Computed values

[DFT (LDA)] tetragonal zircon VBiO₄ (I4₁/amd, no. 141): calculated VBM–CBM gap = 2.59 eV
[DFT-HSE06] InPdAu₃ (P3m1, no. 156): calculated VBM–CBM gap = 0.00 eV
[GW (G0W0@LDA)] CaBrCl (Cmmm, no. 65), 1/1 superlattice (remark: doubtful: a single step from semilocal orbitals may not be sound here): calculated VBM–CBM gap = 7.68 eV
[DFT-HSE06] ZnCdTi2O6 (R3), 1 + 1 superlattice: calculated VBM–CBM gap = 4.48 eV
[SCAN] layered hexagonal MoMgN₂: calculated VBM–CBM gap = 0.83 eV
[HSE12] Al₄RuOs (Pmc2₁, no. 26), 1/1 superlattice: calculated VBM–CBM gap = 0.00 eV
[DFT-PBEsol] SrCaMgGa7 (P-4m2), 2 + 2 superlattice: calculated VBM–CBM gap = 0.00 eV
[PBEsol+DMFT] Cu₂Co₈NbTa (P-4m2, no. 115), 1/1 superlattice: calculated VBM–CBM gap = 0.00 eV
[evGW@r²SCAN] InN (P42/mnm): calculated VBM–CBM gap = 0.22 eV [lab value: InN (wurtzite, P63mc): band gap 0.7 eV (298 K, approximate)]
[WC] Ga (Cmcm, no. 63): calculated VBM–CBM gap = 0.00 eV [lab value: Ga (Cmce): band gap 0 eV (a metal, no gap)]
[DFT-PBEsol] CrVB₂ (Amm2, no. 38), 1/1 superlattice: calculated VBM–CBM gap = 0.00 eV
[DFT-HSE06] GaAg₂ (Cmcm, no. 63): calculated VBM–CBM gap = 0.00 eV
[mBEEF] BaAuSn (Pnma): calculated VBM–CBM gap = 0.00 eV
[DFT-PBEsol] zinc-blende CdSe (F-43m): calculated VBM–CBM gap = 0.47 eV [lab value: band gap 1.7 eV (sphalerite, 300 K, direct)]
[vdW-DF-cx] In4AlBP2Bi4 (C222), 1 + 1 superlattice: calculated VBM–CBM gap = 0.00 eV
[SOGGA] Nb₂SeS (Pmm2, no. 25), 3/3 superlattice: calculated VBM–CBM gap = 0.00 eV
[DFT-r2SCAN] Au2In2Bi (P3m1): calculated VBM–CBM gap = 0.00 eV
[HISS] MnCu5 (Amm2) (remark: not the ground state): calculated VBM–CBM gap = 0.00 eV
[optB88-vdW] V2CSn MAX phase (P63/mmc): calculated VBM–CBM gap = 0.00 eV
[DFT-PBEsol] Mg2LiY (P4/mmm), 1 + 1 superlattice: calculated VBM–CBM gap = 0.00 eV
[r²SCAN+SOC] Pd₂LaSbAs (P4/nmm, no. 129): calculated VBM–CBM gap = 0.00 eV
[GW (G0W0@PBE)] Y₂CS (R3m, no. 160): calculated VBM–CBM gap = 0.71 eV
[DFT-r2SCAN] BiCuPtBa₂Sb (P3m1, no. 156), 2/2 superlattice: calculated VBM–CBM gap = 0.00 eV
[LDA (VWN)] IrSeF (P3m1, no. 156): calculated VBM–CBM gap = 1.22 eV